First-principles data

## melt-quenched amorphous SiO2–Al2O3 (81 mol% SiO2, 19 mol% Al2O3)
r2SCAN with HSE06's shift results
remark: a learned potential made the glass
calculated Tauc gap energy ET: 6.574 eV
n(633 nm): 1.496